| crystal | case | theory | remark | E_TS relative to the separated reactants [eV] | activation energy from the adsorbed state [eV] | E_TS(inhibited) − E_TS(uninhibited), each at its best site [eV] |
|---|---|---|---|---|---|---|
| non-crystalline SiO2 with 4.1 surface OH groups per square nanometer | reaction O-H* + HfCp2Cl2 → O-Hf(C5H5)2Cl* + HCl (HfCp2Cl2 = dichlorobis(cyclopentadienyl)hafnium) at a full inhibitor layer of acetic acid (bound by AcOH + OH* → C2H3O2* + H2O; 3.4 per nm²), cell footprint 1.45 nm² | HSE06-D3(BJ)//r²SCAN+rVV10 | not checked against measurements; a spectator ligand has slipped on or left its metal; an unconfirmed saddle; one patch of a glass that a learned potential made; the slab has a lower form | 1.92 | 2.94 | 2.39 |